At the ωB97X-D3(BJ) level, gaseous SnCl3(NCO)⁻ (doublet, anion of: trichloro(isocyanato)tin) shows an energy of zero-point vibrations of 0.431 eV, a smallest harmonic wavenumber of 24 cm^-1 and an ω_max (harmonic) of 2305 cm^-1.

At the ωB97X-D3(BJ) level, gaseous Ti(NH2)(NMe2) (name: amido(dimethylamido)titanium) (remark: a structure keeps a stray imaginary mode) shows an energy of zero-point vibrations of 2.852 eV.

According to ωB97X-D3(BJ), gaseous Mo(allyl)2⁺ (quartet, cation of: bis(allyl)molybdenum) has an energy of zero-point vibrations of 3.823 eV.

At the ωB97X-D3(BJ) level, gaseous MoHF4⁻ (triplet, anion of: tetrafluorohydridomolybdenum) shows an energy of zero-point vibrations of 0.389 eV, a smallest harmonic wavenumber of 126 cm^-1 and an ω_max (harmonic) of 2001 cm^-1.

At the ωB97X-D3(BJ) level, gaseous As(SiH3)2 (name: bis(silyl)arsenic) shows an energy of zero-point vibrations of 1.387 eV.

According to ωB97X-D3(BJ), gaseous HfOBr2 (name: dibromooxohafnium) has an energy of zero-point vibrations of 0.110 eV.

At the ωB97X-D3(BJ) level, gaseous SbMe2 (name: dimethylantimony) shows an energy of zero-point vibrations of 1.964 eV.

At the ωB97X-D3(BJ) level, gaseous Al(nPr)Cl (name: chloro(propyl)aluminium) shows an energy of zero-point vibrations of 2.587 eV.

At the ωB97X-D3(BJ) level, gaseous BMe3(NH3) (name: amminetrimethylboron) shows an energy of zero-point vibrations of 4.223 eV.

According to ωB97X-D3(BJ), gaseous MoO2(acac)⁻ (triplet, anion of: (acetylacetonato)dioxomolybdenum) (remark: a ground state's spin is unsure) has an energy of zero-point vibrations of 3.190 eV.

At the ωB97X-D3(BJ) level, gaseous TiF2(OH)2 (name: difluorodihydroxotitanium) shows an energy of zero-point vibrations of 0.820 eV, a smallest harmonic wavenumber of 133 cm^-1 and an ω_max (harmonic) of 3949 cm^-1.

At the ωB97X-D3(BJ) level, gaseous GaF3(py) (name: trifluoro(pyridine)gallium) shows an energy of zero-point vibrations of 2.685 eV.